DFT results

AuAg4CuSn4 (Pm), +2% biaxial strain in the (001) plane by r²SCAN (remark: doubtful) -> density of electronic states g(E) within roughly 0.2 eV on either side of the Fermi level 0.298 states/eV per atom